compound & symmetry & case & method & remark & result \\
\hline
Al5P3Sb2 & R3m & -4.5% biaxial strain in the (10-10) plane, other dimensions held & PBEsol & - & lowest Γ-point phonon frequency excluding acoustic modes (imaginary reported as negative) 24.47 cm⁻¹ \\
YHfSbO₆ & #149 & - & r²SCAN & - & lowest Γ-point phonon frequency excluding acoustic modes (imaginary reported as negative) 89.78 cm⁻¹; average ε_∞ 3.832; polarization-averaged long-wavelength refractive index 1.958; optical anisotropy Δn (n_e − n_o) -0.158 \\
CuTi₂As₃ & #115 & keeping the CuHf₂As₃ lattice & HSE06 & - & lowest Γ-point phonon frequency excluding acoustic modes (imaginary reported as negative) 60.20 cm⁻¹ \\
Sc₂InAl₂N₅ & #12 & - & r²SCAN & - & lowest Γ-point phonon frequency excluding acoustic modes (imaginary reported as negative) 132.8 cm⁻¹; average ε_∞ 7.040; polarization-averaged long-wavelength refractive index 2.653 \\
Sb₂SnSe₅ & #1 & - & rVV10 & - & lowest Γ-point phonon frequency excluding acoustic modes (imaginary reported as negative) 33.38 cm⁻¹ \\
Cd₃N & #187 & - & PET-OMat-S (machine-learned potential) & - & lowest Γ-point phonon frequency excluding acoustic modes (imaginary reported as negative) 42.02 cm⁻¹ \\
LaMn₂Ga₂ & #139 & - & r²SCAN & not the ground state & lowest Γ-point phonon frequency excluding acoustic modes (imaginary reported as negative) 109.4 cm⁻¹ \\
4H-Cu & - & - & HSE06 & - & lowest Γ-point phonon frequency excluding acoustic modes (imaginary reported as negative) 70.16 cm⁻¹ \\
KLuO₂ & #166 & - & PBEsol+D4 & - & lowest Γ-point phonon frequency excluding acoustic modes (imaginary reported as negative) 105.1 cm⁻¹; average ε_∞ 3.749; polarization-averaged long-wavelength refractive index 1.936; optical anisotropy Δn (n_e − n_o) -0.161 \\
YVS4 & P-1 & at 1 GPa & rVV10 & - & lowest Γ-point phonon frequency excluding acoustic modes (imaginary reported as negative) 78.53 cm⁻¹ \\
SrPtSi₃ & #107 & at 5 GPa & PBEsol & - & lowest Γ-point phonon frequency excluding acoustic modes (imaginary reported as negative) 127.2 cm⁻¹ \\
Sc₅Nb₂O₁₂ & #12 & (100) in-plane biaxial strain of -0.5% & PBEsol & - & lowest Γ-point phonon frequency excluding acoustic modes (imaginary reported as negative) 92.85 cm⁻¹ \\
BiInSb₂S₆ & #8 & at 4 GPa & HSE06+D3(BJ) & - & lowest Γ-point phonon frequency excluding acoustic modes (imaginary reported as negative) 60.74 cm⁻¹ \\
wolframite NiWO₄ & - & (100) in-plane biaxial strain of +1.5% & SevenNet-l3i5 (machine-learned potential) & not the ground state & lowest Γ-point phonon frequency excluding acoustic modes (imaginary reported as negative) 92.35 cm⁻¹ \\
SnGe3Se3Te & Pm & - & r2SCAN+rVV10 & - & lowest Γ-point phonon frequency excluding acoustic modes (imaginary reported as negative) 33.26 cm⁻¹ \\
WC-type TaC & P-6m2 & +2.25% shear strain between [11-20] and [1-100] & HSE06 & - & lowest Γ-point phonon frequency excluding acoustic modes (imaginary reported as negative) 505.6 cm⁻¹ \\
Hf₃NbC₄ & #221 & - & HSE03 & - & lowest Γ-point phonon frequency excluding acoustic modes (imaginary reported as negative) 162.4 cm⁻¹ \\
TiRu₂Ge & #225 & applied [110]–[001] shear of +5.4% & HSE06 & - & lowest Γ-point phonon frequency excluding acoustic modes (imaginary reported as negative) 187.2 cm⁻¹ \\
YMoN3 & Ama2 & - & PBEsol & - & lowest Γ-point phonon frequency excluding acoustic modes (imaginary reported as negative) 74.51 cm⁻¹ \\
GaAl₃SbAs₃ & #160 & -1.2% uniaxial strain parallel to [11̄00] & PET-OMAD-S (machine-learned potential) & - & lowest Γ-point phonon frequency excluding acoustic modes (imaginary reported as negative) 42.64 cm⁻¹ \\
TlSbF₄ & #5 & (001) in-plane biaxial strain of +1% & HSE06 & - & lowest Γ-point phonon frequency excluding acoustic modes (imaginary reported as negative) 38.57 cm⁻¹ \\
La₂Ag₂O₅ & #12 & -4.5% biaxial strain in (100), no Poisson relaxation & SevenNet-l3i5 (machine-learned potential) & - & lowest Γ-point phonon frequency excluding acoustic modes (imaginary reported as negative) 57.22 cm⁻¹ \\
Sb4Se3 & R-3m & -2% uniaxial strain along [1-100] & r2SCAN+D3(BJ) & - & lowest Γ-point phonon frequency excluding acoustic modes (imaginary reported as negative) 25.35 cm⁻¹ \\
HgZn₂Te₃ & #44 & - & PBEsol & - & lowest Γ-point phonon frequency excluding acoustic modes (imaginary reported as negative) 30.91 cm⁻¹ \\
Ti2V3CN4 & P-6m2 & - & r²SCAN & - & lowest Γ-point phonon frequency excluding acoustic modes (imaginary reported as negative) 113.9 cm⁻¹ \\
Bi3SbS3Te3 & Pm & -2.4% uniaxial strain along [010] & rVV10 & - & lowest Γ-point phonon frequency excluding acoustic modes (imaginary reported as negative) 17.18 cm⁻¹ \\
IrIn2 & P4/mmm & - & AM05 & - & lowest Γ-point phonon frequency excluding acoustic modes (imaginary reported as negative) 90.17 cm⁻¹ \\
Y₂B₃C & #44 & - & r²SCAN & - & lowest Γ-point phonon frequency excluding acoustic modes (imaginary reported as negative) 179.3 cm⁻¹ \\
ZnPbSn2P3Sb & P1 & +1% biaxial strain in the (100) plane, other dimensions held & PET-OMAD-S (machine-learned potential) & - & lowest Γ-point phonon frequency excluding acoustic modes (imaginary reported as negative) 48.99 cm⁻¹ \\
InBSb₂ & #115 & +2% uniaxial strain parallel to [100] & PBEsol & - & lowest Γ-point phonon frequency excluding acoustic modes (imaginary reported as negative) 24.47 cm⁻¹ \\
RhPtGe & #216 & - & LDA & - & lowest Γ-point phonon frequency excluding acoustic modes (imaginary reported as negative) 188.1 cm⁻¹ \\
Sc4PSe3 & Pm-3m & -2% biaxial strain in the (111) plane & PET-OMAD-S (machine-learned potential) & - & lowest Γ-point phonon frequency excluding acoustic modes (imaginary reported as negative) 74.98 cm⁻¹ \\